With DFT-PBEsol, we obtain for V substituting for Os in Rb2OsF2Br4 (space group C2/m) (1 in 4) a ΔE_sub of -4.33 eV. Calculations on Ga replacing B (Ga(B)) (3-fold site) in Ti₃B₄ (space group C2/m) (site fraction 1/20) with DFT-r2SCAN yield a ΔE_sub of 3.39 eV. With DFT-HSE06, we obtain for Te replacing P (Te(P)) in BaSrAg₂P₂ (space group P3̄m1) (site fraction 1/8) (remark: doubtful: it includes the strain energy of another functional's geometry) a ΔE_sub of 0.05 eV. With DFT (LDA), we obtain for Bi replacing Se (Bi(Se)) in B3 BeSe (site fraction 1/27) (remark: doubtful: it includes the strain energy of another functional's geometry) a ΔE_sub of 4.03 eV. With r2SCAN+rVV10, we obtain for Bi replacing Se (Bi(Se)) (3-fold site) in Ga₂Se₃ (space group I4₁md) (site fraction 1/24) a ΔE_sub of 2.31 eV. With r2SCAN+SOC, we obtain for Sb replacing Si (Sb(Si)) in MgCu₂SiS₂Se₂ (space group Fmm2) (site fraction 1/4) (remark: doubtful: it includes the strain energy of another functional's geometry) a ΔE_sub of 2.22 eV. Calculations on Ge replacing P (Ge(P)) in H₆PNO₄ (space group I4̄2d) (site fraction 1/4) with vdW-DF-cx (remark: doubtful: it includes the strain energy of another functional's geometry) yield a ΔE_sub of 4.65 eV. With DFT-r2SCAN, we obtain for Sc substituting for Co in Co (space group Fm-3m) (1 in 27) a ΔE_sub of 0.34 eV. With DFT-PBEsol, we obtain for Ni substituting for In in In2Ge2O7 (space group Fd-3m) (1 in 8) a ΔE_sub of 3.77 eV. With DFT-PBEsol, we obtain for Cd replacing Au (Cd(Au)) in CaPdAu (space group C2/m) (site fraction 1/12) a ΔE_sub of 0.43 eV. With DFT (LDA), we obtain for As replacing S (As(S)) (site 1 of 4) in Mo₄S₄Se₃Te (space group P1) (site fraction 1/8) (remark: doubtful: it includes the strain energy of another functional's geometry) a ΔE_sub of 1.62 eV. Calculations on Fe replacing Cr (Fe(Cr)) in V₃Cr (space group P4/mmm) (site fraction 1/8) with MACE-MPA-0 (machine-learned potential) yield a ΔE_sub of -0.33 eV. With SOGGA11, we obtain for Cr substituting for Ru in RuAl6 (space group Cmcm) (1 in 4) (remark: doubtful: it includes the strain energy of another functional's geometry) a ΔE_sub of 1.54 eV. With r2SCAN+SOC, we obtain for Ru replacing Ir (Ru(Ir)) in ZrIr₂Zn (space group Fm3̄m) (site fraction 1/16) a ΔE_sub of 0.33 eV. Calculations on Cd replacing Hf (Cd(Hf)) in 1T-HfTe₂ (space group P3̄m1) (site fraction 1/9) with r2SCAN+D3(BJ) yield a ΔE_sub of 3.04 eV. Calculations on Ag replacing Zn (Ag(Zn)) (4-fold site) in La₂ScZn₃Ga₄ (space group C222) (site fraction 1/9) with DFT-HSE06 yield a ΔE_sub of 0.25 eV.